DFT results

Within r²SCAN, LiZnN (lithium zinc nitride) (No. 216) is found to have a Fröhlich α (electrons) of 0.463, a stabilisation energy of the electron polaron of 33 meV, a polaronic electron mass of 0.16 m_0, a dimensionless Fröhlich hole–phonon coupling constant of 1.10, a polaronic binding energy of a hole of 80 meV and a hole-polaron mass m<sub>pol</sub> of 1.2 m_0.

Within r2SCAN+U, Rb<sub>2</sub>NiF<sub>6</sub> (rubidium hexafluoronickelate(IV)) (No. 225) is found to have a Fröhlich α (electrons) of 10.8, a dimensionless Fröhlich hole–phonon coupling constant of 19.1 and an averaged LO-phonon energy E<sub>LO</sub> of 24 meV.